DFT results

Compound; System; Functional; Remark; Standard ΔG at 25 °C [kJ/mol]
aqueous conversion of [Ti(H2O)6]³⁺ (octahedral, doublet) to [Ti(H2O)7]³⁺ (capped trigonal prismatic, doublet); H₂O(l) used to balance the equation; ωB97M-V/SMD//B3LYP-D4 with 12 explicit outer waters and a learned potential's vibrations; "not checked against measurements; unsure by about 10 kJ/mol"; 13.0